DFT results

Q: What does r2SCAN give for AcNi₂PaSi₂ (No. 164)?
A: The states at Fermi level with spin-orbit coupling is 0.32 per eV per atom.